r2SCAN+U predicts that SrCuMn2O5 (space group P2/c) has a density of 5.45 g/cm³ and an energy above competing phases of 47 meV/atom.

r2SCAN gives NaLa2RuO6 (space group P21/c) a density of 6.20 g/cm³, an energy above competing phases of -39 meV/atom and a cohesive energy of 5.87 eV/atom.

r2SCAN fit to orders gives La4CuMn3P3O4Te (space group P4/nmm) (transition: Néel) a mean-field Néel temperature by the fit to orders of 1578 K and a Curie-Weiss temperature by the fit to orders of -2613 K.

r2SCAN gives Hf2Mn3Fe (space group R-3m) a density of 10.49 g/cm³, an energy above competing phases of 72 meV/atom, a cohesive energy of 4.65 eV/atom and a states at Fermi level of 0.86 per eV per atom.